First-principles data

oxygen vacancy (V_O) in the vicinity of the HfSiO4/Si(001) interface (2.7 Å into the amorphous HfSiO4 from interface 1, the upper (001) face of Si against HfSiO4, at a site bonded to 2 Hf + 1 Si) was studied in HSE06 (remark: one site in one model; shallow levels aren't counted; includes a wider rearrangement of the stack; a lower structure may be missing), where its stable charge state at the Si VBM equals 2 e and its q at E_F = E_CBM of Si equals 0.00 e.